Calculated properties

tetragonal CsMg$_4$P$_2$As (#123)
functional: optB88-vdW
volume: 26.0 Å³ per atom

monoclinic RbAgTl$_2$BrCl$_3$ (#6)
functional: LAK
remark: doubtful
hole mass (harmonic mean over directions): 1.954 m_e

LiRuIn2 (Fm-3m)
functional: r2SCAN+SOC
density of states within about 0.2 eV of the Fermi level: 0.477 states/eV per atom
mean Fermi velocity: 6.584 10⁵ m/s

trigonal HfMo$_3$C$_2$N$_2$ (#164)
functional: r²SCAN
formation energy: -0.43 eV per atom

tetragonal TaIrPdNi (#119)
functional: optB86b-vdW
density of states within about 0.2 eV of the Fermi level: 0.692 states/eV per atom
mean Fermi velocity: 3.226 10⁵ m/s

hexagonal YPd$_3$Al$_2$ (#191)
functional: BEEF-vdW
remark: without LO-TO splitting
highest zone-center phonon: 347 cm⁻¹

tetragonal IrCuAl$_6$ (#123)
functional: PET-MAD-S 1.6 (machine-learned potential)
elastic constant C44: 53.12 GPa
Poisson's ratio (Hill average): 0.301
longitudinal speed of sound in a polycrystal: 5.789 km/s
transverse speed of sound in a polycrystal: 3.091 km/s
elastic Debye temperature: 424.4 K

tetragonal InBN$_2$ (#115), -1.5% biaxial strain in the (110) plane
functional: GGA-PBEsol
calculated smallest direct gap: 0.811 eV

rhombohedral W$_2$Nb$_5$ (#166)
functional: GGA-PBEsol
density of states within about 0.2 eV of the Fermi level: 1.005 states/eV per atom

rhombohedral CuAlSn$_2$O$_6$ (#146), at 8 GPa
functional: DFT-LDA
volume: 10.1 Å³ per atom

rhombohedral MgBi$_2$Te$_4$ (#166), +3.6% shear strain between [0001] and [1-100]
functional: DFT-LDA
calculated smallest direct gap: 0.386 eV

monoclinic Si$_2$SeS$_2$ (#9)
functional: DFT-LDA
calculated smallest direct gap: 1.968 eV